RuPdGa2, (110)-oriented film, around 9 angstroms thick, outermost gallium swapped out for indium
functional: rev-vdW-DF2
density of electronic states g(E) within roughly 0.2 eV on either side of the Fermi level: 0.549 states/eV per atom

Ti5Se4 in I4/m, No. 87, indium at the titanium position (12-fold site), 1-in-15 replacement
functional: HSE06 hybrid DFT
density of electronic states g(E) within roughly 0.4 eV on either side of the Fermi level: 0.477 states/eV per atom

WN2 (tungsten dinitride) in P6_422, No. 181
functional: PET-MAD-S 1.6+D3(BJ) (machine-learned potential)
E_form: -0.27 eV/atom

Ti12Al2SnPb in P3m1, No. 156
functional: vdW-DF3-opt1
density of electronic states g(E) within roughly 0.4 eV on either side of the Fermi level: 1.144 states/eV per atom

Hf2As in P4/nmm, No. 129
functional: TPSS
index of refraction n for 589 nm light: 3.374
index of refraction n for 193 nm light: 1.863
imaginary part of the refractive index at 193 nm: 2.461

LaAu2Ge2 in P4/nmm, No. 129, neutral germanium vacancy (5-fold site), 30-atom supercell, referenced to the pure elements
functional: r2SCAN meta-GGA
remark: doubtful
formation energy: 1.59 eV

InAl5As6 in C2, (100) surface, 18.3 Å film
functional: HSE06 hybrid DFT
remark: doubtful: it includes the strain energy of another functional's geometry
surface formation energy: 0.80 J m⁻²

SrScIn, (100)-oriented film, ca. 7 Å thick, in the ordered crystal's own setting, outermost In sites occupied by Mg
functional: HSE06 hybrid DFT
calculated VBM–CBM gap: 0.00 eV

SrPo in Fm-3m, (001) surface, 6.8 Å film
functional: DFT (PBEsol)
ionization potential: 4.58 eV

MgHf2Pt4Zn(10-10) surface in R-3m, No. 166, 5.2-Å-thick slab
functional: HISS
remark: doubtful
density of electronic states g(E) within roughly 0.2 eV on either side of the Fermi level: 0.339 states/eV per atom

BaZrP2 in R-3m, neutral Zr vacancy, 28-atom cell, from the pure elements
functional: DFT-LDA
remark: doubtful: it includes the strain energy of another functional's geometry
formation energy: 6.96 eV

Hf3BSe3(010) surface in P2_1/m, No. 11, 3.6-Å-thick slab
functional: r2SCAN meta-GGA
EA: 4.16 eV